Computed values

At the GFN1-xTB (tight binding) level, Sn3Ge2 [Imm2] (remark: without LO-TO splitting) shows a highest optical phonon frequency at Γ of 229 1/cm.

At the PBEsol+D3(BJ) level, Rb₂AgAlI₆ [Fm-3m, #225] (remark: without LO-TO splitting) shows a highest optical phonon frequency at Γ of 251 1/cm.

According to DFT (r2SCAN), Zr₄RuPd [P4/mmm, #123] (remark: without LO-TO splitting) has a highest optical phonon frequency at Γ of 239 1/cm.

At the PET-OMat-S+D3(BJ) (machine-learned potential) level, RbAlSi [P63/mmc] (on the lattice of KAlSi) (remark: without LO-TO splitting) shows a highest optical phonon frequency at Γ of 443 1/cm.

According to DFT (LDA), RbKZrF6 [P312] (remark: doubtful: it relaxed to a cell whose proportions differ from the given one's by over 8%; without LO-TO splitting) has a highest optical phonon frequency at Γ of 585 1/cm.

According to DFT-PBEsol, AgHg₂AlTe₄ [I-42m, #121] (P = 1.5 GPa) (remark: without LO-TO splitting) has a highest optical phonon frequency at Γ of 306 1/cm.

According to r2SCAN+D3(BJ), Sc2SiGeS6 [R3] (on the lattice of Sc2SiGeSe6) (remark: without LO-TO splitting) has a highest optical phonon frequency at Γ of 489 1/cm.

According to DFT-PBEsol, Ni3In [P63/mmc] (remark: without LO-TO splitting) has a highest optical phonon frequency at Γ of 272 1/cm.

According to hybrid DFT (HSE06), Ca₂Au₃Si [R-3m, #166] (remark: without LO-TO splitting) has a highest optical phonon frequency at Γ of 221 1/cm.

At the DFT (r2SCAN) level, VNb₂ [I4/mmm, #139] (at the lattice parameters of VMo₂) (remark: without LO-TO splitting) shows a highest optical phonon frequency at Γ of 242 1/cm.

At the DFT-PBEsol level, Ba₂TiOS₃ [Immm, #71] (at the lattice parameters of Ba₂HfOS₃) (remark: doubtful: two programs disagree under PBEsol; without LO-TO splitting) shows a highest optical phonon frequency at Γ of 346 1/cm.

According to hybrid DFT (HSE06), Li5Cu [P4/mmm] (remark: without LO-TO splitting) has a highest optical phonon frequency at Γ of 329 1/cm.